- CdCN2 (R-3m), +2.4% shear strain between [11-20] and [0001]: PBEsol E_strain 0.279 meV atom⁻¹, shear stress component 0.289 GPa
- Co3 Cu7 (Cm, monoclinic), lattice parameters set to Rh3Cu7 values: r2SCAN DOS within ~0.2 eV of E_F 0.547 states/eV per atom, near-E_F spin polarization -50.50 %, largest single-site spin moment (m_max) 1.937 μB